First-principles data

Formula	Case	Functional	Remark	Electronic energy change of the reaction, ΔE [eV]	Free energy of reaction, ΔGr, at 200 °C and a partial pressure of 1 bar for each gas [eV]	Free energy of reaction, ΔGr, at 300 °C and a partial pressure of 1 bar for each gas [eV]	Free energy of reaction, ΔGr, at 400 °C and a partial pressure of 1 bar for each gas [eV]
Ni(CO)₄(g) + 4 N₂O(g) → Ni(s) + 4 CO₂(g) + 4 N₂(g)	-	r²SCAN+rVV10//rev-vdW-DF2	this method missed its lab check, putting depositions too far uphill	-11.61	-13.42	-13.78	-14.13
reaction 5 MoH2Cp2(g) + 3/2 Si2H6(g) → Mo5Si3(s) + 10 CpH(g) + 9/2 H2(g)	-	optB88-vdW//rev-vdW-DF2	this method missed its lab check, putting depositions too far uphill	-2.36	-7.82	-9.00	-10.15
reaction WBr₅(g) + 5/2 HCOOH(g) → W(s) + 5/2 CO₂(g) + 5 HBr(g), per W atom deposited	-	r²SCAN+rVV10//rev-vdW-DF2	this method missed its lab check, putting depositions too far uphill	1.17	-1.73	-2.22	-2.71
reaction Ru(Me-amd)2(CO)2(g) + chd(g) → Ru(s) + cyclo[CH2CH2CH2CH2CHCH](g) + 2 CH3NC(CH3)NCH2(g) + 2 CO(g)	Me-amd: N,N'-dimethylacetamidinate, chd: 1,3-cyclohexadiene	RPBE//rev-vdW-DF2	this method missed its lab check, putting depositions too far uphill	2.52	0.15	-0.29	-0.73